Calculated properties

[r²SCAN] low-density amorphous InGaZnO4 (5.24 g/cm³), O atom (bonded to 1 In and 2 Ga; 3.30 Å from the defect) at an O vacancy holding one H (charge -1; as H on metal; the missing O was bonded to 1 Ga and 2 Zn; nearest metals Zn at 1.3 Å, Zn at 1.6 Å, Ga at 1.7 Å, In at 3.1 Å and Zn at 3.5 Å) (remark: such values missed their lab check; a learned potential made the glass; metals trap two of the electrons, and in HSE06 such forms are almost never as stable as charge +1): electric quadrupole coupling constant C_Q of the O-17 nucleus = 4.42 MHz, quadrupolar asymmetry parameter ηQ = 0.64